Computed values

When SiHI2 adsorbed on Co/Si-terminated CoSi(100) precovered with 3.4 CO per nm² (1.17 nm² cell) is calculated with r2SCAN+rVV10//rev-vdW-DF2 (remark: the same calculation in rev-vdW-DF2 missed its lab check on clean surfaces; the slab's lower magnetic state isn't used), the energy of formation from HI(g), SiH4(g) and H2(g) is -3.77 eV and the ΔE_ads relative to the clean surface (positive = weaker adsorption) is 0.36 eV.
When a Zn atom (bonded to 4 O; 3.13 Å from the defect) at an O vacancy holding one H (charge +1; as H on metal; the missing O was bonded to 2 Ga and 1 Zn; nearest metals Ga at 1.8 Å, Ga at 1.8 Å, Zn at 2.6 Å, Zn at 3.2 Å and Ga at 3.4 Å) in amorphous oxide with a metal composition of In:Ga:Zn = 1:3:6 is calculated with r2SCAN (remark: not checked against measurements; a learned potential made the glass; without the cell's charged background, about 0.2 eV higher per unit of positive charge; with the core hole its sign may differ), the initial-state Zn 1s binding energy relative to the average for zinc in the defect-free film is -0.29 eV and the Zn 1s binding energy shift in the initial-state approximation, relative to the same atom without the defect is -0.07 eV.
When an O vacancy near the interface of SiO2 on Si3N4 (model 2) (at a depth of 5.4 Å in amorphous SiO2 from interface 1, 2-fold coordinated by Si) is calculated with HSE06 (remark: one site in one model; its rebonding leaves an atom further out short of a bond), the net spin magnetic moment in charge state +2 is 0.00 Bohr magnetons and the shortest Si···Si separation across the vacancy, charge state +2 is 4.20 angstrom.
When a C atom (in a molecule with no bond to the surface; bonded to 3 H and C) of intact adsorbed BuNH2 on α-cristobalite SiO2(101) surface with 2.4 OSi(CH3)3 and 2.4 OH groups per nm² (adsorbate coverage of 0.61 per nm²) is calculated with r2SCAN ΔSCF on r2SCAN+rVV10 geometries (remark: not checked against measurements; one of several forms of this termination), the core-level C 1s binding-energy shift (relative to C bonded to 3 H and C in gaseous BuNH2) is -0.49 eV, the initial-state part of the C 1s shift (relative to C bonded to 3 H and C in gaseous BuNH2) is 0.15 eV and the final-state (screening) part of the C 1s shift (relative to C bonded to 3 H and C in gaseous BuNH2) is -0.64 eV.
When the first-order saddle point on the gas-phase ligand-exchange pathway from InCl3 + SiH(CH3)3 to InHCl2 + SiCl(CH3)3 (singlet PES) is calculated with ωB97X-D3(BJ), the magnitude of the imaginary vibrational frequency is 218 cm^-1, the bond length d_In–Si of the additional bond between the two reacting species is 3.15 angstrom, the In-Si MBO (additional reactant–reactant bond) is 0.16 and the Σq_Hirshfeld (atoms of reactant 1) is -0.17 e.
We ran r2SCAN on r2SCAN+rVV10 geometries on the adsorbed product of the step N-H* + MoO2Cl2 → N-MoO2Cl* + HCl on θ-TaN(0001), with a full layer of NH in the places of the next N (coverage 1.12 per nm²) (remark: an idealized termination; the program warned about the relaxation's electronic state; the product may have lower forms) and found that its Φ (with adsorbate) is 4.85 eV.
When Pca2₁ HfO2:C (3.12% anion-site substitution, 3.12% of O sites vacant for charge compensation) (Hf32C2O60 supercell, zero stress) is calculated with r2SCAN+rVV10 (remark: not checked against measurements), the Hill-averaged bulk modulus is 226 GPa and the isotropic aggregate shear modulus, (GV + GR)/2 is 112 GPa.
When C diffusion along the coincidence interface of Cu(001) with TiN(001) (13:9 lattice match, 33.7° rotation, strains of 1.5% and 1.5% in TiN) is calculated with r2SCAN (remark: this method missed its lab check; an idealized interface), the activation energy for migration of interstitial C along [110] is 1.35 eV and the activation energy for migration of interstitial C along [-110] is 1.35 eV.
When substitutional Pd on the Al site (Pd_Al) in w-AlN (charge +1, spin 1, about C3v symmetry, nucleus: Al with 4 N at 1.87 to 1.89 Å, 3.18 Å from the atom with the most spin, mean of 6 alike) is calculated with HSE06 (remark: the isotropic part lacks core polarization), the a_iso(²⁷Al) is -1.42 MHz and the ²⁷Al anisotropic hyperfine constant b (A∥ = a + 2b) is 0.77 MHz.
When a single Ir-for-Si substitution in the top atomic layer of the Si-terminated (112) facet of tetragonal-phase MoSi2 (optimized geometry has Ir off its nominal site) is calculated with r2SCAN+rVV10 on rescaled rev-vdW-DF2 geometries (remark: the same calculation in rev-vdW-DF2 missed its lab check on pure metals; a whole plane shifted sideways, so it may depend on the slab's size), the Ir-for-Si substitution energy vs. solid iridium and silicon is 1.24 eV and the solute segregation energy (zero at the corresponding site 4.4 Å deep, negative where this site is more stable) is -1.66 eV.
We ran LDA on r2SCAN+rVV10 geometries on a free-standing (112) slab of tetragonal (P42/nmc) ZrO2 with 8 cation layers (3 adsorbed HF per face per 37 Å² surface unit cell, indices based on a 3.6 × 3.6 × 5.2 Å unit cell) (remark: not checked against measurements; the bare film is only metastable; it may have no barrier to the lower form; only metastable) and found that its reaction energy per HF taken up by the bare film (negative if exothermic) is -2.284 eV.
When the etch step (*N)2Si(OH)2 + HF(g) → (*N)SiF(OH)2 + *NH (HF breaking the Si-N back bond; once the site has reacted with 1 H2O; the site also has a dative bond to *NH2) on β-Si3N4(0001) with 6.0 NH2 and 6.0 NH per nm² (1.50 nm² cell) is calculated with transition-state theory on HSE06-D3(BJ)//r2SCAN+rVV10 with a ωB97M-V cluster correction (remark: r2SCAN+rVV10 missed its lab check on barriers; a higher saddle may lie on the way; a lower path may exist; includes the relief of any strain from the step before), the log base 10 of the number of barrier crossings per second per open site from the gas at 250 °C and 1 Torr is -3.1, the log base 10 of the number of barrier crossings per second per open site from the gas at 600 °C and 1 Torr is -0.7, the log10 of the rate constant in s⁻¹ for reaction from the adsorbed state at 25 °C is -9.4, the log10 of the rate constant in s⁻¹ for reaction from the adsorbed state at 250 °C is 0.1 and the log10 of the rate constant in s⁻¹ for reaction from the adsorbed state at 600 °C is 5.1.